First-principles data

SrZnSnSe$_{4}$ [I222] by r2SCAN+rVV10 -> heat of formation -1.08 eV per atom
Cd$_{2}$OS [I$\bar{4}$2d] by r2SCAN+U -> heat of formation -1.00 eV per atom